r²SCAN shifted to the HSE06 gap run on Ti2GeO6 (space group Ibam, orthorhombic) finished: long-wavelength limit of the optical refractive index n∞ = 1.74, clamped-ion dielectric permittivity ε(∞) = 3.04, index of refraction n for 589 nm light = 1.78, long-wavelength refractive-index anisotropy = 0.023, birefringence at 589 nm = 0.025, Vd = 32
r2SCAN meta-GGA run on Pd4Cu5Ge (space group P-1, triclinic) finished: density of states at the Fermi energy = 0.27 per eV per atom